Computed values

Within MACE-MPA-0 (machine-learned potential), orthorhombic NiZr2Si2 (Immm) is found to have a volume of 16 Å³ per atom. Within PET-OMat-S (machine-learned potential), hexagonal Ga5Au (P-62m) is found to have a volume of 19 Å³ per atom. Zn4AsPN6 (Cm) (-1% biaxial strain in the (010) plane) was studied in DFT-PBEsol, where its volume equals 11 Å³ per atom. Within OFR2, Cu2GaAlS4 (I-42m) is found to have a volume of 18 Å³ per atom. Within PET-OMat-S (machine-learned potential), CaHgNi4 (F-43m) is found to have a volume of 15 Å³ per atom. hexagonal Cd3S2Te (P63mc) was studied in DFT-PBEsol, where its volume equals 28 Å³ per atom. Within DFT-PBEsol, rhombohedral BiCa2I (R-3m) is found to have a volume of 34 Å³ per atom. monoclinic MoTi4 (C2/m) was studied in EAM (force field), where its volume equals 17 Å³ per atom.